Simulation summary

Compound  Case  Method  Remark  Result
CpNi(allyl)/Al(CH₃)₂Cl/H₂ thermal ALD of NiAl on Al/Ni-terminated NiAl(110)  doses: 10 Pa for 2 s then 100 Pa for 10 s then 100 Pa for 10 s, with 5 s purges  a mean-field microkinetic model on rev-vdW-DF2 (worse than guessing on published processes)  this model missed its lab check; the model has no sink for the precursor's carbon, so any that stays limits growth; no growth of NiAl, with solid C favoured; that may be false, as this functional puts deposition too far uphill  net Al GPC at 100 °C 0.014 atoms/nm²; net Ni GPC at 100 °C 0.038 atoms/nm²
thermal ALD cycle Rh(CH₂CHCH₂)(CO)₂ → purge → Al(CH₃)₃ → purge for RhAl on the Al/Rh-terminated (110) surface of RhAl  doses: 10 Pa for 2 s then 100 Pa for 10 s, with 5 s purges  a mean-field microkinetic model on optB88-vdW//rev-vdW-DF2 (worse than guessing on published processes)  this model missed its lab check; the model has no sink for the precursor's carbon, so any that stays limits growth; no growth of RhAl, with solid C favoured; that may be false, as this functional puts deposition too far uphill  net Al GPC at 100 °C 0.00 atoms/nm²; net Rh GPC at 100 °C 0.010 atoms/nm²; net Al GPC at 300 °C 0.0079 atoms/nm²; net Rh GPC at 300 °C 0.0077 atoms/nm²
Ni₂Al₃-on-Ni₂Al₃(101̄1) thermal ALD (Al-terminated starting surface, NiCl₂ pulse, then Al(CH₃)₂Cl pulse, then H₂ pulse)  doses: 10 Pa for 2 s then 100 Pa for 10 s then 100 Pa for 10 s, with 5 s purges  a mean-field microkinetic model on r²SCAN+rVV10//rev-vdW-DF2 (worse than guessing on published processes)  this model missed its lab check; growth may be false or begin too cold, as the functionals may put it too far downhill; growth from the precursor alone may be false; the cycles deposit an excess of the co-reactant's metal, off the film's composition, with solid C favoured; the amount may depend on the film's assumed reach; the co-reactant alone keeps depositing its own metal  net Al GPC at 400 °C 98 atoms/nm²; net Ni GPC at 400 °C 26 atoms/nm²
thermal ALD of CuAl on Al/Cu-terminated η2-CuAl(001) (axes b < c < a) from Cu(hfac)(vtms), then Al(CH3)2Cl, then H2  doses: 10 Pa for 2 s then 100 Pa for 10 s then 100 Pa for 10 s, with 5 s purges, hfac: hexafluoroacetylacetonate, vtms: vinyltrimethylsilane, SiC5H12  a mean-field microkinetic model on rev-vdW-DF2 (worse than guessing on published processes)  this model missed its lab check; the precursor already loosens a ligand as it lands; the model has no sink for the precursor's carbon, so any that stays limits growth; saturation is unsure, as dense layers rebuild the surface; no growth of CuAl, with solid Al2O3 favoured; that may be false, as this functional puts deposition too far uphill  net Al GPC at 400 °C 0.00 atoms/nm²; net Cu GPC at 400 °C 0.0065 atoms/nm²
thermal ALD of RuAl on Al-terminated RuAl(100) using Ru(acac)3 followed by Al(CH₃)₂Cl and then H₂  doses: 10 Pa for 2 s then 100 Pa for 10 s then 100 Pa for 10 s, with 5 s purges, acac: acetylacetonate  a mean-field microkinetic model on optB88-vdW//rev-vdW-DF2 (worse than guessing on published processes)  this model missed its lab check; the model has no sink for the precursor's carbon, so any that stays limits growth; saturation is unsure, as dense layers rebuild the surface; no growth of RuAl, with solid Al2O3 favoured; that may be false, as this functional puts deposition too far uphill; not yet steady  net Al GPC at 200 °C 0.058 atoms/nm²
thermal ALD of ZrAl₃ from ZrBr₄ with subsequent Al(CH₃)₃ doses, on the (110) face of D023 ZrAl₃ terminated by Al  doses: 10 Pa for 2 s then 100 Pa for 10 s, with 5 s purges  a mean-field microkinetic model on RPBE//rev-vdW-DF2 (worse than guessing on published processes)  this model missed its lab check; saturation is unsure, as dense layers rebuild the surface; the cycles deposit an excess of the co-reactant's metal, with solid C favoured; the co-reactant alone keeps depositing its own metal; not yet steady  net Al GPC at 400 °C 1.8 atoms/nm²; net Zr GPC at 400 °C 0.00 atoms/nm²
thermal ALD of TiAl on Al-terminated γ-TiAl(110) from TiCpCl3, then Al(C2H5)3  doses: 10 Pa for 2 s then 100 Pa for 10 s, with 5 s purges  a mean-field microkinetic model on r²SCAN+rVV10//rev-vdW-DF2 (worse than guessing on published processes)  this model missed its lab check; the model has no sink for the precursor's carbon, so any that stays limits growth; the slab's lower magnetic state isn't used; no growth of TiAl, with solid TiC favoured; that may be false, as this functional puts deposition too far uphill; not yet steady  net Al GPC at 400 °C 0.042 atoms/nm²; net Ti GPC at 400 °C 0.00 atoms/nm²
thermal ALD of CuAl2 on Al/Cu-terminated θ-CuAl2(101) from [CuI]3, then Al(CH3)3, then H2  doses: 10 Pa for 2 s then 100 Pa for 10 s then 100 Pa for 10 s, with 5 s purges  a mean-field microkinetic model on RPBE//rev-vdW-DF2 (worse than guessing on published processes)  this model missed its lab check; growth may be false or begin too cold, as the functionals may put it too far downhill; growth from the precursor alone may be false; saturation is unsure, as dense layers rebuild the surface; self-limited growth, off the film's composition, with solid C favoured; the amount may depend on the film's assumed reach  net Al GPC at 300 °C 7.1 atoms/nm²; net Cu GPC at 300 °C 16 atoms/nm²
thermal ALD cycle Co₂(CO)₈ → purge → Al(CH₃)₃ → purge for CoAl on the Al/Co-terminated (110) surface of CoAl  doses: 10 Pa for 2 s then 100 Pa for 10 s, with 5 s purges  a mean-field microkinetic model on r²SCAN+rVV10//rev-vdW-DF2 (worse than guessing on published processes)  this model missed its lab check; growth from the precursor alone may be false; the model has no sink for the precursor's carbon, so any that stays limits growth; the slab's lower magnetic state isn't used; unlimited, CVD-like growth from an endless supply of gas, off the film's composition, with solid C favoured; not yet steady  net Al GPC at 200 °C 0.00 atoms/nm²; net Co GPC at 200 °C 8.9 atoms/nm²; net Al GPC at 300 °C 0.045 atoms/nm²; net Co GPC at 300 °C 45 atoms/nm²